Calculated properties

Compound & Case & Theory & Remark & Theoretical doping-induced band gap change between the host-like band edges [eV] \\
\hline
β-Ga2O3 (C2/m) with Lu on 1.67% of the Ga sites (6.3×10²⁰ cm⁻³) & periodic array of neutral dopants, site beside 6 O, at the undoped r2SCAN lattice, no spin-orbit coupling & TASK on r2SCAN geometries & the same calculation in HSE06 missed its lab check & 0.063 \\
Ia-3 In2O3 with 4.8×10²⁰ Tl atoms/cm³ occupying 1.56% of the In positions & periodic supercell, dopant charge state q = 0, site next to 6 O, undoped r2SCAN cell parameters, site point group 2, SOC not included & TASK on r2SCAN geometries & the same calculation in HSE06 missed its lab check; another form is close in energy, and other methods may prefer it; other states lie between the host-like edges & -0.070 \\
rutile-phase GeO2 (space group P42/mnm) with 2.08% of the Ge atoms replaced by W (7.5×10²⁰ cm⁻³) & periodic neutral doping, host r2SCAN lattice, site symmetry 2/m 2/m 2/m, without spin-orbit coupling & LAK on r2SCAN geometries & the same calculation in HSE06 missed its lab check; another form is close in energy, and other methods may prefer it; other states lie between the host-like edges & 0.100 \\
2H-phase MoSe2 (P63/mmc) with 4.17% W-for-Mo substitution (dopant concentration 6.7×10²⁰ cm⁻³) & bulk layered structure, periodically repeated neutral impurities, r2SCAN+rVV10 lattice of the pure host, spin-orbit coupling not included & LAK on r2SCAN+rVV10 geometries & the same calculation in HSE06 missed its lab check & 0.004 \\
Cd-substituted AlSb (F-43m, Al-site dopant fraction 6.25%, dopant concentration 1.1×10²¹ cm⁻³) & periodically arranged neutral impurities, cell dimensions from r2SCAN+rVV10 for the undoped crystal, no spin-orbit interaction & r2SCAN & the same calculation in HSE06 missed its lab check & -0.069 \\
cubic SrTiO3 (Pm-3m) doped with Y on 3.7% of the Sr sites (6.2×10²⁰ cm⁻³) & non-SOC calculation, ordered array of neutral impurities, host at its undoped r2SCAN lattice constants & r2SCAN & the same calculation in HSE06 missed its lab check; forms that distort the whole host were lower & 0.063 \\
Ge-substituted anatase TiO2 (I41/amd) ([Ge] = 9.1×10²⁰ cm⁻³, 3.12% of Ti sites) & non-SOC calculation, ordered array of neutral impurities, host at its undoped r2SCAN lattice constants & LAK on r2SCAN geometries & the same calculation in HSE06 missed its lab check & 0.035 \\
InSb (F-43m) with C on 6.25% of the Sb sites (9.0×10²⁰ cm⁻³) & periodic array of neutral dopants, at the undoped r2SCAN+rVV10 lattice, no spin-orbit coupling & HSE06 on r2SCAN geometries & this method missed its lab check; the doped cell's gap is inverted & -0.370 \\
BP (F-43m) with Ge on 6.25% of the B sites (2.7×10²¹ cm⁻³) & periodic array of neutral dopants, at the undoped r2SCAN lattice, no spin-orbit coupling & r2SCAN & the same calculation in HSE06 missed its lab check & -0.180 \\
2H-phase MoSe2 (P63/mmc) with 1% O-for-Se substitution (dopant concentration 3.2×10²⁰ cm⁻³) & bulk layered structure, periodically repeated neutral impurities, r2SCAN+rVV10 lattice of the pure host, spin-orbit coupling not included & LAK on r2SCAN+rVV10 geometries & the same calculation in HSE06 missed its lab check & -0.005 \\
α-Ga2O3 (R-3c) doped with W on 6.25% of the Ga sites (2.6×10²¹ cm⁻³) & non-SOC calculation, ordered array of neutral impurities, host at its undoped r2SCAN lattice constants & LAK on r2SCAN geometries & not checked against measurements; other states lie between the host-like edges & 0.257 \\
W_Ti-doped cubic SrTiO3 (Pm-3m) at 6.25% Ti-site occupancy (1.0×10^21 cm^-3) & non-SOC calculation, ordered array of neutral impurities, host at its undoped r2SCAN lattice constants & TASK on r2SCAN geometries & the same calculation in HSE06 missed its lab check & 0.086 \\